Computed values

conversion of star-type C4* to CCC* by loss of C* on the (321) face of Mo, star-C4: three bare carbon atoms around a fourth / harmonic transition-state theory on RPBE//rev-vdW-DF2 / log10 of the forward rate coefficient in s⁻¹ at 200 °C: 11.4 / log10 of the forward rate coefficient in s⁻¹ at 300 °C: 11.7 / log10 of the forward rate coefficient in s⁻¹ at 400 °C: 12.0 / log10 k_b (s⁻¹ per site, unit coverages) at 300 °C: 0.2